Simulation summary

We ran LDA on B2 lead sulfide (at 6 GPa) (remark: doubtful) and found that its density of states within about 0.2 eV of the Fermi level is 0.431 states/eV per atom.

When C7H10Se5 (P1) is calculated with rVV10 (remark: doubtful), the mean electron mass is 3.55 m_e.

We ran r2SCAN on V10Ru (C2/m, no. 12) (-2% biaxial strain in the (001) plane) and found that its density of states within about 0.4 eV of the Fermi level is 1.252 states/eV per atom, its energy relative to the unstrained cell is 5.871 meV/atom and its mean in-plane stress, positive in tension is -3.599 GPa.

When Sr3GeH2 (Cmcm) is calculated with PBEsol (remark: doubtful: the gap is so narrow that the bands may be inverted), the hole mass (harmonic mean over directions) is 0.843 m_e.

We ran vdW-DF-cx on Rh5Ge (C2/m, no. 12) and found that its density of states within about 0.2 eV of the Fermi level is 1.193 states/eV per atom.

We ran PBEsol on Fe2YO (Imma, no. 74) (-0.5% uniaxial strain along [010]) and found that its density of states within about 0.2 eV of the Fermi level is 0.549 states/eV per atom, its spin polarisation near the Fermi level is -44.42 %, its largest spin moment on one atom is 0.978 μB, its energy relative to the unstrained cell is 0.413 meV/atom and its uniaxial stress, positive in tension is -1.943 GPa.

When Ga3N2As (I-4m2, no. 119) is calculated with HSE06, the density of states within about 0.2 eV of the Fermi level is 0.053 states/eV per atom.

When purple plague (AuAl2) (+1% uniaxial strain along [110]) is calculated with HSE06, the theoretical band gap is 0.0 eV. In experiments on unstrained AuAl2 (Fm-3m), the band gap is 0 eV (a metal, no gap).

When TaTiW2Co8 (P3m1, no. 156) is calculated with PET-OMat-S (machine-learned potential), the volume is 12 Å³/atom.

When NpNi2Si2 (I4/mmm, no. 139) is calculated with PBEsol, the density is 9.479 g/cm³, the mean distance to the nearest neighbour is 2.424 Å, the lattice constant a is 3.868 Å, the lattice constant c is 9.618 Å and the mean distance from the Si site to its 5 nearest neighbours is 2.303 Å. In the lab, it shows a = 3.935, c = 9.466 Å (ThCr2Si2 type).

When Hg2InBi5 (Cm) is calculated with r2SCAN, the volume is 31 Å³/atom.

We ran HSE06 on Ca2CrN3 (P-1, no. 2) and found that its theoretical band gap is 2.1 eV.

When K2AgCoCl6 (P-3m1, no. 164) is calculated with PBEsol, the bulk modulus is 14 GPa.

When MnRhAgSn (F-43m, no. 216) is calculated with MACE-MPA-0 (machine-learned potential) (remark: without LO-TO splitting), the top optical phonon is 165 cm-1.

We ran r2SCAN on La4PdO7 (C2/m) (-1.5% uniaxial strain along [100]) (remark: doubtful) and found that its mean electron mass is 0.48 m_e.

We ran HISS on NbCo4Al3 (P4/mmm) and found that its density of states within about 0.2 eV of the Fermi level is 0.225 states/eV per atom.

We ran r2SCAN on K2ZrTaN6 (P4/mmm, no. 123) (P4/mmm order with 33% unlike pairs) and found that its theoretical band gap is 0.0 eV.

When Ba2ZnF6 (I4/mmm, no. 139) (-1% biaxial strain in the (110) plane) is calculated with HSE06, the volume is 15 Å³/atom.

We ran MACE-MPA-0 (machine-learned potential) on Cs4CdZnPb2 (C2/m, no. 12) (remark: without LO-TO splitting) and found that its top optical phonon is 167 cm-1.

When UNiGa (P-62m, no. 189) is calculated with PBEsol, the theoretical band gap is 0.0 eV. When it is measured, the band gap is 0 eV (a metal, no gap).

When RuAgF6 (R-3, no. 148) (-1.2% uniaxial strain along [0001]) is calculated with r2SCAN (remark: doubtful), the mean electron mass is 1.91 m_e.

When Fe5Ge2 (Ibam, no. 72) (+2% biaxial strain in the (001) plane, other dimensions held) is calculated with r2SCAN (remark: doubtful: it relaxed to a cell whose proportions differ from the given one's by over 8%), the theoretical band gap is 0.0 eV.

We ran HSE06 on Sn3Hg3Se5Te (P4mm, no. 99) and found that its theoretical band gap is 0.0 eV.

We ran PBEsol on Hf2NbGeO8 (Cmmm, no. 65) (remark: doubtful: a missing or small moment may come from starting with too little spin, or none) and found that its density of states within about 0.4 eV of the Fermi level is 0.122 states/eV per atom.

When YPt2B2C (yttrium platinum borocarbide) (I4/mmm, no. 139) (+1% uniaxial strain along [001]) is calculated with r2SCAN+SOC, the density of states within about 0.2 eV of the Fermi level is 0.345 states/eV per atom, the energy relative to the unstrained cell is 1.250 meV/atom and the uniaxial stress, positive in tension is 3.150 GPa.

When LuMn6Se8 (Fm-3m) is calculated with PET-OMat-S (machine-learned potential) (remark: not the ground state; without LO-TO splitting), the top optical phonon is 225 cm-1.

We ran PBEsol on Ba2IrO6 (Fm-3m) (+3% biaxial strain in the (110) plane) and found that its volume is 15 Å³/atom.

We ran HSE06 on Fe3AlInSi3 (P-1, no. 2) (+1% biaxial strain in the (001) plane) and found that its theoretical smallest direct gap is 1.113 eV, its energy relative to the unstrained cell is 2.726 meV/atom and its mean in-plane stress, positive in tension is 3.589 GPa.

When KIrSe2 (R-3m, no. 166) is calculated with LDA, the mean electron mass is 0.29 m_e.

When Ta2Cr (I4/mmm, no. 139) (-0.5% uniaxial strain along [110]) is calculated with HSE06, the theoretical band gap is 0.0 eV.

When CaAg2AlSe4 (I222, no. 23) is calculated with PET-OMat-S (machine-learned potential), the bulk modulus is 45 GPa.

We ran PET-OMat-S (machine-learned potential) on AgInS2 (silver indium sulfide) (R-3m, no. 166) and found that its energy of formation is -0.4 eV/atom.